Cs2EuO12P4 (I-4) / DFT-r2SCAN / per-atom electron population of the occupied Cs(5p) states 5.9 / DOS-weighted average of E − E_VBM over occupied Cs 5p states -10.46 eV / per-atom electron population of the occupied Eu(5d) states 0.7 / DOS-weighted average of E − E_VBM over occupied Eu 5d states -8.18 eV / per-atom electron population of the occupied Eu(4f) states 7.0 / DOS-weighted average of E − E_VBM over occupied Eu 4f states -0.06 eV
Ag2La5Ru (Pbam), Ru-99 Mossbauer data / DFT-r2SCAN / isomer shift (IS) at the Ru site relative to Ru metal 0.23 mm/s / ruthenium nuclear quadrupole coupling e²Qq 1.35 mm/s / electric field gradient V_zz at Ru 17.4 ×10²¹ V/m² / η_Q(Ru) 0.24
CoFeNi4 (P2_1/m) / r2SCAN + spin-orbit coupling / magnetocrystalline anisotropy K 0.14 MJ/m³ / magnetic anisotropy energy (MAE) 0.0093 meV per magnetic atom / μ₀H_a 0.26 T / magnetic hardness parameter κ 0.31 / BH_max limit 225 kJ/m³ / total spin magnetisation (μ₀M_spin) 1.36 T
BaCa2Sr3 (P4/mmm) / DFT-r2SCAN / volume per atom 53.1 Å³ per atom